DFT results

α-Al2O3 in R-3c, Zn on Al's site next to interstitial Cu, in its lowest form at each charge / hybrid DFT (HSE06) (remark: not checked against measurements) / change in defect formation energy at -1.5% volumetric strain under hydrostatic deformation, charge state 0 391 meV / change in defect formation energy at +1.5% volumetric strain under hydrostatic deformation, charge state 0 -383 meV / formation enthalpy change of the defect in charge state 0 with -2% equibiaxial strain in the (001) plane 746 meV / formation enthalpy change of the defect in charge state 0 with +2% equibiaxial strain in the (001) plane -742 meV / strain-induced shift in formation energy for the lowest-energy defect orientation, uniaxial stress along [100], -1% strain, q = 0 128 meV / strain-induced shift in formation energy for the lowest-energy defect orientation, uniaxial stress along [100], +1% strain, q = 0 -134 meV